Computed values

crystal, system, method, total spin population on the B atoms [electrons], total spin population on the N atoms [electrons]
h-BN, "boron on the nitrogen site adjacent to boron on the nitrogen site, measured cell parameters, net charge +1, electron spin 1/2, defect symmetry close to Cs", r2SCAN on HSE06 geometries, 0.59, 0.41